First-principles data

gaseous WO2(OMe), name: methoxodioxotungsten by binary-encounter-Bethe (BEB) theory on G0W0 levels//ωB97X-D3(BJ) (remark: not checked against measurements) → electron-impact ionisation rate coefficient for Maxwellian electrons at kT = 2 eV 2.2e-16 m³/s, electron-impact ionisation rate coefficient for Maxwellian electrons at kT = 3 eV 2e-15 m³/s, electron-impact ionisation rate coefficient for Maxwellian electrons at kT = 5 eV 1.4e-14 m³/s, electron-impact ionisation rate coefficient for Maxwellian electrons at kT = 10 eV 7.8e-14 m³/s
gaseous InMe(OH2), name: aqua(methyl)indium by binary-encounter-Bethe (BEB) theory on G0W0 levels//ωB97X-D3(BJ) (remark: not checked against measurements) → electron-impact ionisation rate coefficient for Maxwellian electrons at kT = 2 eV 1.1e-15 m³/s, electron-impact ionisation rate coefficient for Maxwellian electrons at kT = 3 eV 5.3e-15 m³/s, electron-impact ionisation rate coefficient for Maxwellian electrons at kT = 5 eV 2.3e-14 m³/s, electron-impact ionisation rate coefficient for Maxwellian electrons at kT = 10 eV 9.2e-14 m³/s
gaseous Ni(CO)2(NCMe), name: (acetonitrile)dicarbonylnickel by binary-encounter-Bethe (BEB) theory on G0W0 levels//ωB97X-D3(BJ) (remark: not checked against measurements) → electron-impact ionisation rate coefficient for Maxwellian electrons at kT = 2 eV 5.1e-16 m³/s, electron-impact ionisation rate coefficient for Maxwellian electrons at kT = 3 eV 3.3e-15 m³/s, electron-impact ionisation rate coefficient for Maxwellian electrons at kT = 5 eV 1.9e-14 m³/s, electron-impact ionisation rate coefficient for Maxwellian electrons at kT = 10 eV 1e-13 m³/s
gaseous InEt2Cl, name: chlorodiethylindium by binary-encounter-Bethe (BEB) theory on G0W0 levels//ωB97X-D3(BJ) (remark: not checked against measurements) → electron-impact ionisation rate coefficient for Maxwellian electrons at kT = 2 eV 5.4e-16 m³/s, electron-impact ionisation rate coefficient for Maxwellian electrons at kT = 3 eV 4.5e-15 m³/s, electron-impact ionisation rate coefficient for Maxwellian electrons at kT = 5 eV 2.9e-14 m³/s, electron-impact ionisation rate coefficient for Maxwellian electrons at kT = 10 eV 1.5e-13 m³/s
gaseous VHEt3, name: triethylhydridovanadium by binary-encounter-Bethe (BEB) theory on G0W0 levels//ωB97X-D3(BJ) (remark: not checked against measurements) → electron-impact ionisation rate coefficient for Maxwellian electrons at kT = 2 eV 7.5e-16 m³/s, electron-impact ionisation rate coefficient for Maxwellian electrons at kT = 3 eV 5.6e-15 m³/s, electron-impact ionisation rate coefficient for Maxwellian electrons at kT = 5 eV 3.4e-14 m³/s, electron-impact ionisation rate coefficient for Maxwellian electrons at kT = 10 eV 1.7e-13 m³/s
gaseous BiBr3, name: bismuth tribromide by binary-encounter-Bethe (BEB) theory on G0W0 levels//ωB97X-D3(BJ) (remark: not checked against measurements) → electron-impact ionisation rate coefficient for Maxwellian electrons at kT = 2 eV 6.8e-16 m³/s, electron-impact ionisation rate coefficient for Maxwellian electrons at kT = 3 eV 5.5e-15 m³/s, electron-impact ionisation rate coefficient for Maxwellian electrons at kT = 5 eV 3.3e-14 m³/s, electron-impact ionisation rate coefficient for Maxwellian electrons at kT = 10 eV 1.5e-13 m³/s
gaseous IrH(CO), name: carbonylhydridoiridium by binary-encounter-Bethe (BEB) theory on G0W0 levels//ωB97X-D3(BJ) (remark: not checked against measurements) → electron-impact ionisation rate coefficient for Maxwellian electrons at kT = 2 eV 7.8e-16 m³/s, electron-impact ionisation rate coefficient for Maxwellian electrons at kT = 3 eV 4.6e-15 m³/s, electron-impact ionisation rate coefficient for Maxwellian electrons at kT = 5 eV 2.2e-14 m³/s, electron-impact ionisation rate coefficient for Maxwellian electrons at kT = 10 eV 9.4e-14 m³/s
gaseous HfCl3(acac), name: (acetylacetonato)trichlorohafnium by binary-encounter-Bethe (BEB) theory on G0W0 levels//ωB97X-D3(BJ) (remark: not checked against measurements) → electron-impact ionisation rate coefficient for Maxwellian electrons at kT = 2 eV 5.8e-16 m³/s, electron-impact ionisation rate coefficient for Maxwellian electrons at kT = 3 eV 5.3e-15 m³/s, electron-impact ionisation rate coefficient for Maxwellian electrons at kT = 5 eV 3.7e-14 m³/s, electron-impact ionisation rate coefficient for Maxwellian electrons at kT = 10 eV 2e-13 m³/s